DFT results

## Ti2AlN (space group P63/mmc)
r2SCAN meta-GGA results
energy released upon reaction with solid Ni: 0.95 eV per Ni atom
first-step mass gain due to Ni uptake: 17.2 %